DFT results

cubic boron phosphide (ε$_{biax}$ = -2% in the (110) plane) was studied in DFT-PBEsol, where its strain-induced change in total energy equals 13.88 meV per atom and its mean in-plane stress (negative in compression) equals -9.396 GPa.

ZrRb$_{2}$Cl$_{2}$Br$_{4}$ in C2/m (uniaxial strain ε = -1% along [010]) was studied in DFT-r2SCAN, where its strain-induced change in total energy equals 0.282 meV per atom and its σ$_{uniaxial}$ (tensile > 0) equals -0.282 GPa.

Mo$_{2}$WSe$_{2}$Te$_{4}$ in P3m1 (ε$_{biax}$ = +1% in the (0001) plane) was studied in DFT (LDA), where its strain-induced change in total energy equals 2.492 meV per atom and its mean in-plane stress (negative in compression) equals 1.791 GPa.

Bi$_{2}$ScNaO$_{6}$ in R3 (ε$_{biax}$ = +1.5% in the (0001) plane) was studied in r2SCAN+D3(BJ), where its strain-induced change in total energy equals 4.286 meV per atom and its mean in-plane stress (negative in compression) equals 3.303 GPa.

RhCdTlCl$_{6}$ in P312 (ε$_{biax}$ = +1% in the (10-10) plane) was studied in DFT-r2SCAN, where its strain-induced change in total energy equals 0.524 meV per atom and its mean in-plane stress (negative in compression) equals 0.293 GPa.

Within rigid-ion Morse (force field), ordered Mg$_{0.75}$Zn$_{0.25}$O in P3m1 (uniaxial strain ε = -1% along [0001]) is found to have a strain-induced change in total energy of 0.455 meV per atom and a σ$_{uniaxial}$ (tensile > 0) of -1.180 GPa.

SnMoW in I4/mmm (ε$_{biax}$ = -0.5% in the (001) plane) was studied in CHGNet 0.3.0 (machine-learned potential) (remark: doubtful: it relaxed to a cell whose proportions differ from the given one's by over 8%), where its strain-induced change in total energy equals 0.340 meV per atom and its mean in-plane stress (negative in compression) equals -0.555 GPa.

Within SevenNet-0 (machine-learned potential), Hf5ZrO6 in P-6 (+4.5% shear strain between [1-100] and [0001]) is found to have a strain-induced change in total energy of 7.234 meV per atom and a shear stress of 4.087 GPa.

Within PET-OMAD-S (machine-learned potential), Ni$_{2}$Sc$_{2}$Ge in Immm (biaxially strained by +3% in the (010) plane, cell otherwise fixed) is found to have a strain-induced change in total energy of 21.38 meV per atom and a mean in-plane stress (negative in compression) of 6.994 GPa.

In$_{2}$Sc$_{2}$YN$_{5}$ in Cm (ε$_{biax}$ = +1.5% in the (001) plane) was studied in DFT-PBEsol, where its strain-induced change in total energy equals 5.924 meV per atom and its mean in-plane stress (negative in compression) equals 4.955 GPa.

Within MACE-MPA-0 (machine-learned potential), Al$_{2}$TiSr$_{3}$O$_{9}$ in P-3m1 (ε$_{biax}$ = +1% in the (0001) plane) is found to have a strain-induced change in total energy of 2.016 meV per atom and a mean in-plane stress (negative in compression) of 2.766 GPa.

Within PET-MAD-S 1.6 (machine-learned potential), Na2NiZnO4 in P2/m (-2.4% uniaxial strain along [100]) is found to have a strain-induced change in total energy of 3.685 meV per atom and a σ$_{uniaxial}$ (tensile > 0) of -4.963 GPa.